First-principles data

SnNa2TeO6 (R3)
functional: MGGAC
calculated E_gap: 3.8 eV

MoWS4 (P-6m2), (0001) plane strained biaxially by +4.5%
functional: r²SCAN+D3(BJ)
strain energy Es: 62.16 meV per atom
avg. in-plane stress (+ = tension): 11.65 GPa